{"formula": "C₆H₁₈N₁₆O₆", "sg": "P1̄", "xc": "r2SCAN+rVV10", "hull distance [meV atom⁻¹]": 284, "E_coh [eV atom⁻¹]": 4.21, "crystallographic density D_x [g/cm3]": 1.75}
{"formula": "PdCeSbH", "sg": "P3m1", "xc": "DFT-HSE06", "calculated band gap [eV]": 0.00}
{"formula": "Cr₃KS₅", "sg": "C2/m", "xc": "DFT-r2SCAN", "largest spin magnetic moment in an atom-centered sphere [μB]": 2.77}
{"formula": "AuCoRb₂O₄", "sg": "Amm2", "xc": "r2SCAN+U shifted to the HSE06 gap", "photon energy at which the direct absorption coefficient reaches 1 μm⁻¹ [eV]": 4.23, "calculated energy difference ΔE (absorption onset minus band gap) [eV]": 0.31, "photon energy at which the direct absorption coefficient reaches 10 μm⁻¹ [eV]": 4.28, "direct optical absorption coefficient α at λ = 589 nm [per μm]": 0.00, "ideal solar cell efficiency for a 0.5 μm thick absorber with direct absorption only [%]": 0.0}
{"formula": "TlLi₂AsS₄", "sg": "I4̄2m", "xc": "DFT-r2SCAN", "m*_DOS (electrons) [m0]": 1.0, "N_c at 300 K [cm⁻³]": 2.6e+19, "splitting between the lowest and second-lowest conduction bands [eV]": 1.50, "m_h [m0]": 0.71, "m_h* (DOS) [m0]": 3.9, "effective valence band density of states (300 K) [cm⁻³]": 2e+20}
{"formula": "MgV₄O₂₀P₄", "sg": "P1", "xc": "r2SCAN+U", "NN P–O separation [Å]": 1.51, "NN V–O separation [Å]": 1.59, "NN Mg–O separation [Å]": 2.02}
{"formula": "V₂TiCl₆", "sg": "C2/m", "xc": "r2SCAN+U+rVV10", "m_h* (∥ b) [m0]": 6.8}
{"formula": "Mn₃YSi₂", "sg": "C2/m", "xc": "DFT-r2SCAN", "incompressibility [GPa]": 79}